DFT results

SOGGA run on MgZn2S2Se [Imm2], (100) surface, 11.7 Å film finished: valence band maximum below the vacuum level = 5.9 eV
MS-PBEl run on monoclinic GaTaO4 [C2/m, No. 12], (110) facet, 10.8 Å film finished: valence band maximum below the vacuum level = 7.0 eV
hybrid DFT (HSE06) run on orthorhombic Ag3AsSe4 [Pmn21, No. 31], (100) facet, 8.0 Å film finished: valence band maximum below the vacuum level = 5.4 eV
HSE12s run on monoclinic As2O3 [C2, No. 5], two-dimensional crystal, 1 layer finished: valence band maximum below the vacuum level = 6.9 eV
DFT (r2SCAN) run on monoclinic CuSnBiTe3 [P21/m, No. 11], (010) facet, 8.5 Å film finished: valence band maximum below the vacuum level = 4.8 eV
sX-LDA run on C3NH5Br, iodine substituting for bromine (I(Br)) in a sheet, 16.7% I (remark: doubtful: the cell isn't fully relaxed) finished: valence band maximum below the vacuum level = 7.2 eV
r2SCAN+D3(BJ) run on monoclinic AlBiSe [P21/m, No. 11], two-dimensional crystal, 2 layers finished: valence band maximum below the vacuum level = 4.5 eV
hybrid DFT (HSE06) run on trigonal ordered Mg0.5Cd0.25Zn0.25O [P3m1, No. 156], (11-20) facet, 5.0 Å film finished: valence band maximum below the vacuum level = 6.4 eV